Simulation summary

| crystal | space group | method | remark | total-energy difference E − E(ordered F$\bar{4}$3m) [meV atom⁻¹] |
|---|---|---|---|---|
| LiCuS | P4/nmm | PET-OMat-S (machine-learned potential) | - | 33.04 |
| LiAuSb | P4/nmm | PET-OMat-S (machine-learned potential) | - | 104.4 |
| ordered In$_{0.5}$Al$_{0.5}$Sb | P$\bar{4}$m2 | revTPSS | doubtful: it includes the strain energy of another functional's geometry | -6.875 |